Simulation summary

tetragonal Sr4Zn8SnGeSi6 in #121, at 5 GPa by r2SCAN meta-GGA -> density of electronic states g(E) within roughly 0.4 eV on either side of the Fermi level 0.158 states/eV per atom
Ba4CuAgSb2O8 in I4/mmm by BLYP -> density of electronic states g(E) within roughly 0.4 eV on either side of the Fermi level 0.335 states/eV per atom
VW3Se8 in Pmm2, -0.5% biaxial strain in the (010) plane by TASK -> density of electronic states g(E) within roughly 0.4 eV on either side of the Fermi level 0.254 states/eV per atom
tetragonal Pd3Ni3GeSi5 in #99 by r2SCAN-L -> density of electronic states g(E) within roughly 0.4 eV on either side of the Fermi level 0.304 states/eV per atom
trigonal CsLiHgF6 in #163 by r2SCAN meta-GGA -> density of electronic states g(E) within roughly 0.4 eV on either side of the Fermi level 0.602 states/eV per atom, energy difference ΔE with respect to the P312 ordered configuration -0.068 meV per atom
tetragonal LiNbIrAl in #131 by TASK -> density of electronic states g(E) within roughly 0.4 eV on either side of the Fermi level 0.243 states/eV per atom
tetragonal Rh3Ni3Ru2Al8 in #99 by r2SCAN+rVV10 -> density of electronic states g(E) within roughly 0.4 eV on either side of the Fermi level 0.287 states/eV per atom, relative energy vs. the P4/mmm ordering with 50% heteroatomic pairs -7.554 meV per atom
Rh2CoBi in I4/mmm, spins parallel by HSE06 hybrid DFT -> density of electronic states g(E) within roughly 0.4 eV on either side of the Fermi level 0.259 states/eV per atom, DOS spin polarization near EF 3.78 %, largest single-site spin moment (m_max) 2.283 Bohr magnetons
tetragonal FeSi5 in #140, -2% biaxial strain in the (001) plane by r2SCAN+rVV10 -> density of electronic states g(E) within roughly 0.4 eV on either side of the Fermi level 0.451 states/eV per atom, elastic strain energy 11.18 meV per atom, half-trace of the in-plane stress tensor (compression negative) -7.296 GPa
trigonal VWS3Se in #156, at 2 GPa by r2SCAN+D3(BJ)-ATM -> density of electronic states g(E) within roughly 0.4 eV on either side of the Fermi level 0.185 states/eV per atom, DOS spin polarization near EF -47.19 %, largest single-site spin moment (m_max) 0.926 Bohr magnetons
anticotunnite Mg2Si, at 12 GPa by r2SCAN meta-GGA -> density of electronic states g(E) within roughly 0.4 eV on either side of the Fermi level 0.148 states/eV per atom
trigonal CuTiF6 in #163 by DFT (PBEsol) (remark: doubtful: the average over energy may be far from the value at the Fermi level itself, and can even change the other way) -> density of electronic states g(E) within roughly 0.4 eV on either side of the Fermi level 0.321 states/eV per atom
orthorhombic Ir2Rh4Al3Cd3 in #47 by r2SCAN+SOC -> density of electronic states g(E) within roughly 0.4 eV on either side of the Fermi level 0.374 states/eV per atom
tetragonal Fe5B2Si in #140, at 3 GPa by r2SCAN meta-GGA -> density of electronic states g(E) within roughly 0.4 eV on either side of the Fermi level 0.566 states/eV per atom, DOS spin polarization near EF -39.26 %, largest single-site spin moment (m_max) 2.462 Bohr magnetons
U2Ni3Al in P63/mmc, +0.8% uniaxial strain along [11-20] by DFT (PBEsol) -> density of electronic states g(E) within roughly 0.4 eV on either side of the Fermi level 1.790 states/eV per atom, DOS spin polarization near EF 18.53 %, largest single-site spin moment (m_max) 0.844 Bohr magnetons, elastic strain energy 0.440 meV per atom, uniaxial stress (tension positive) 1.073 GPa
trigonal VSe2 in #164, spins alternating (0001) planes by vdW-DF-C09 -> density of electronic states g(E) within roughly 0.4 eV on either side of the Fermi level 0.645 states/eV per atom, largest single-site spin moment (m_max) 0.520 Bohr magnetons
monoclinic Pt2NiAgCo8 in #10, -1% uniaxial strain along [010] by DFT (PBEsol) -> density of electronic states g(E) within roughly 0.4 eV on either side of the Fermi level 1.081 states/eV per atom, DOS spin polarization near EF -63.84 %, largest single-site spin moment (m_max) 1.766 Bohr magnetons, elastic strain energy 0.441 meV per atom, uniaxial stress (tension positive) -1.304 GPa
tetragonal Sr3TiFe2O9 in #123 by TM -> density of electronic states g(E) within roughly 0.4 eV on either side of the Fermi level 0.197 states/eV per atom, DOS spin polarization near EF -23.34 %, largest single-site spin moment (m_max) 2.925 Bohr magnetons
monoclinic FeNi8Ag2 in #12 by DFT (PBEsol) -> density of electronic states g(E) within roughly 0.4 eV on either side of the Fermi level 1.142 states/eV per atom, DOS spin polarization near EF -53.38 %, largest single-site spin moment (m_max) 2.769 Bohr magnetons
monoclinic TaMo3S5Te3 in #6 by MS-B86bl -> density of electronic states g(E) within roughly 0.4 eV on either side of the Fermi level 0.355 states/eV per atom
orthorhombic MnAl6 in #63, +2.4% shear strain between [001] and [100] by HSE06 hybrid DFT -> density of electronic states g(E) within roughly 0.4 eV on either side of the Fermi level 0.219 states/eV per atom
Ba4CuAgAu2O8 in I4/mmm, at 7.5 GPa by vdW-DF (remark: doubtful: the average over energy may be far from the value at the Fermi level itself, and can even change the other way) -> density of electronic states g(E) within roughly 0.4 eV on either side of the Fermi level 0.614 states/eV per atom
orthorhombic Sc4SiPS2 in #22 by optB88-vdW -> density of electronic states g(E) within roughly 0.4 eV on either side of the Fermi level 0.265 states/eV per atom
triclinic C12H12Br4CuN2 in #2, +0.8% biaxial strain in the (100) plane by rVV10 (remark: doubtful: a missing or small moment may come from starting with too little spin, or none) -> density of electronic states g(E) within roughly 0.4 eV on either side of the Fermi level 0.086 states/eV per atom